We ran hybrid DFT (HSE06) on PdInO2 (space group R-3m) and found that its volume per atom is 14 Å³/atom.